First-principles data

When a pair made of substitutional selenium on the arsenic site and a gallium vacancy in zinc-blende GaAs (F-43m, No. 216) (charge 0, spin 1, about Cs symmetry, nucleus: As with 4 Ga at 2.45 to 2.48 Å, 4.09 Å from the atom with the most spin, mean of 2 alike) is calculated with r2SCAN on HSE06 geometries (remark: the ground state is unsure), the ⁷⁵As nuclear quadrupole coupling constant is 14.0 MHz and the Voronoi atomic spin population ρ is 0.045 electrons.